{"compound": "ScZr4Te8", "space_group": "R-3m", "method": "r2SCAN+rVV10", "K0 [GPa]": 48}
{"compound": "ScInSe3", "space_group": "R3m", "method": "r2SCAN+rVV10", "K0 [GPa]": 37}
{"compound": "W2OsAl2", "space_group": "I4/mmm", "method": "DFT (r2SCAN)", "K0 [GPa]": 226}
{"compound": "Cr2SiO8", "space_group": "P-3", "method": "r2SCAN+rVV10", "K0 [GPa]": 33}
{"compound": "Al2C", "space_group": "P63/mmc", "method": "DFT (r2SCAN)", "K0 [GPa]": 131}
{"compound": "SrCeN2", "space_group": "R-3m", "method": "r2SCAN+rVV10", "K0 [GPa]": 128}
{"compound": "Ce3P2Te", "space_group": "P-3m1", "method": "DFT (r2SCAN)", "K0 [GPa]": 64}
{"compound": "Hf3Ni3Sb4", "space_group": "I-43d", "method": "r2SCAN+rVV10", "K0 [GPa]": 139}
{"compound": "D019 Ti3Ga", "space_group": "P6_3/mmc", "system": "NM calculation", "method": "DFT (r2SCAN)", "K0 [GPa]": 125}
{"compound": "RhCu2Zn5", "space_group": "I4/mmm", "method": "r2SCAN+rVV10", "K0 [GPa]": 149}
{"compound": "Pr2SiP", "space_group": "Cmcm", "method": "DFT (r2SCAN)", "K0 [GPa]": 77}
{"compound": "Sc7V8MoO32", "space_group": "C2", "method": "DFT (r2SCAN)", "K0 [GPa]": 154}
{"compound": "PrPd3S4", "space_group": "Pm-3n", "method": "DFT (r2SCAN)", "K0 [GPa]": 111}
{"compound": "Ca3MgTe4", "space_group": "R-3m", "method": "DFT (r2SCAN)", "K0 [GPa]": 42}
{"compound": "Ca3Ga2O6", "space_group": "P2_1/c", "method": "DFT (PBEsol)", "K0 [GPa]": 84}
{"compound": "Cd3O2(SO4)", "space_group": "P-1", "method": "DFT (r2SCAN)", "K0 [GPa]": 88}
{"compound": "Hf4Co4Ge7", "space_group": "I4/mmm", "method": "DFT (r2SCAN)", "K0 [GPa]": 174}
{"compound": "orthorhombic inverse perovskite Sr3SiO", "method": "r2SCAN+rVV10", "K0 [GPa]": 52}
{"compound": "Rb2Bi4Se7", "space_group": "P2_1/m", "method": "r2SCAN+rVV10", "K0 [GPa]": 32}
{"compound": "CaCd2ZnTe4", "space_group": "I-4", "method": "r2SCAN+rVV10", "K0 [GPa]": 40}
{"compound": "Ca2Pd2Ge", "space_group": "Fdd2", "method": "DFT (r2SCAN)", "K0 [GPa]": 66}
{"compound": "kappa-Ga2O3", "space_group": "Pna2_1", "measured": "Ga2O3 (β, C2/m): bulk modulus 202 GPa", "method": "DFT (r2SCAN)", "K0 [GPa]": 201}
{"compound": "Gd2Fe17C3", "space_group": "R-3m", "method": "DFT (r2SCAN)", "K0 [GPa]": 151}
{"compound": "Pd2SnSb", "space_group": "P-6m2", "method": "r2SCAN+rVV10", "K0 [GPa]": 125}
{"compound": "Gd3AlO6", "space_group": "Cmc2_1", "method": "DFT (r2SCAN)", "K0 [GPa]": 147}
{"compound": "SrNiHf7O16", "space_group": "P1", "method": "DFT (r2SCAN)", "K0 [GPa]": 179}
{"compound": "MgPd5Te", "space_group": "P4/mmm", "method": "DFT (r2SCAN)", "K0 [GPa]": 135}
{"compound": "ScTe5", "space_group": "Cmcm", "method": "r2SCAN+rVV10", "K0 [GPa]": 24}
{"compound": "V6IrGe", "space_group": "Pm-3", "method": "DFT (r2SCAN)", "K0 [GPa]": 224}
{"compound": "Nb3C2", "space_group": "Fddd", "method": "DFT (r2SCAN)", "K0 [GPa]": 236}
{"compound": "pyrochlore Dy2Zr2O7", "method": "DFT (r2SCAN)", "K0 [GPa]": 181}
{"compound": "Ba2P2TeO9", "space_group": "P-1", "method": "DFT (r2SCAN)", "K0 [GPa]": 54}